We ran r2SCAN+rVV10 on the band of the O-H stretch of hydrogen-bonded OH bonded to two Hf (2 modes per cell) at the reacting site before the step O-H* + SiH3(NSi2H6) → O-SiH3* + disilazane on hydroxylated monoclinic HfO2(-111), with 2.3 terminal OH and 2.3 bridging OH per nm² (1.3 nm² cell) (remark: such values missed their lab check in r2SCAN+rVV10; rough for a hydrogen-bonded group) and found that its anharmonic wavenumber (Morse estimate) is 2811 cm-1.
We ran r2SCAN molecular dynamics on the recoil ejection of HCl from the surface of HCl-modified (2.8 nm⁻²) reconstructed a-SiO2 surface with free OH (single trajectory, 0.7143 eV kick to the whole HCl along the outward normal, not covalently bound, Cl 1.35 Å below the topmost atom, 1.45 nm² surface cell at 0 K) (remark: a learned potential made the glass) and found that its gain in potential energy (at 26.8 fs) is 0.04 eV, its gain in potential energy (at 53.8 fs) is 0.09 eV, its gain in potential energy (at 83.8 fs) is 0.15 eV, its gain in potential energy (at 115.3 fs) is 0.23 eV, its gain in potential energy (at 149.8 fs) is 0.31 eV and its gain in potential energy (at 187.3 fs) is 0.35 eV.